Calculated properties

DFT (LDA) predicts that cubic MgTi₂O₄ [Fd3̄m, No. 227] has a DOS within ~0.4 eV of E_F of 0.580 states/eV per atom.
DFT-PBEsol predicts that monoclinic Cs₃GeSb₃ [Cm, No. 8] has a mean atomic volume of 40.7 Å^3/atom.
DFT-HSE06 predicts that orthorhombic Al₅PAs₃Sb [Imm2, No. 44] (Imm2-type order, 20% pairs of dissimilar atoms) has a cell length a of 4.056 Å, a unit-cell edge length b of 4.057 Å, a c-axis lattice parameter of 28.68 Å, a volumetric mass density of 3.607 g/cm3 and an avg. NN distance r_NN of 2.466 Å.
EAM (force field) gives tetragonal TiCo₄Al₃ [I4/mmm, No. 139] (under 12 GPa pressure) a mean atomic volume of 12.5 Å^3/atom.